Computed values

hydroxylated (0001) surface of wurtzite ZnO with 5.6 bridging OH groups per nm², S atom (in CH3O3S; bonded to 3 O and C) of the adsorbed product of the step OH* + MeSO3H → O3SMe* + H2O, θ = 0.92 nm⁻² | HSE06 ΔSCF on r2SCAN+rVV10 geometries (remark: not checked against measurements; the slab has an unscreened polarization field; the product may have lower forms) | S 2p3/2 core-level shift relative to S bonded to 3 O and C in gas-phase MeSO3H: -2.35 eV
the gas-phase ion-pair formation e⁻ + Ni(C2H4)(CO)3 → Ni(C2H4)(CO)2⁻ + CO⁺ + e⁻ | ωB97M-V//ωB97X-D3(BJ) (remark: not checked against measurements) | thermodynamic threshold (T = 0 K): 14.60 eV